Simulation summary

When BaTl2Sb [P4mm] is calculated with r²SCAN+rVV10, the volume per atom is 34.2 Å³/atom.
We ran r²SCAN+rVV10 on a (110)-oriented surface of AlZn2CuSe4 [I-4, #82] (remark: may be polar) and found that its surface energy σ is 0.68 J m⁻².
We ran DFT-r2SCAN on SrCd2 [Imma] and found that its bulk modulus B_0 is 36 GPa.
When WLuO4 [P2/c, #13] is calculated with r²SCAN+U, the volume per atom is 11.8 Å³/atom.
When a (001)-oriented surface of ordered Sc0.125Al0.875N [Cm, #8] is calculated with DFT-r2SCAN, the surface energy σ is 2.05 J m⁻².
We ran r²SCAN+rVV10 on Bi5Sr8Cl [I-4, #82] and found that its magnetic moment per atom is 0.00 μB per atom.
We ran DFT-r2SCAN on oxygen in an interstitial position in Ga3Nb2Hf3 [P6_3/mcm, #193] and found that its O binding energy (one added atom) is 5.71 eV, its ΔV_rel(O_i) is -2.7 Å^3 and its change in total cell magnetisation on addition of one oxygen atom is 0.00 μB.
When MgAuZn [Pnma] is calculated with r²SCAN+rVV10, the bulk modulus B_0 is 79 GPa.